Simulation summary

1. orthorhombic CuTaS3 (space group Pnma): r2SCAN electron m* (∥ b) 0.66 m_0, electron effective mass along a 2.0 m_0, electron effective mass along [001] 10 m_0
2. trigonal TlSnAsF6 (space group P3): r2SCAN+rVV10 electron mass m* in the basal (ab) plane 6.6 m_0, electron effective mass along [001] 0.42 m_0